Simulation summary

## WMo3S8 in Imm2
GFN1-xTB (tight binding) results
remark: doubtful: it relaxed to a cell whose proportions differ from the given one's by over 8%
theoretical energy gap: 1.03 eV

## orthorhombic PbTiBa2O6 in Amm2, -1.5% biaxial strain in the (001) plane
LDA+U results
theoretical energy gap: 0.93 eV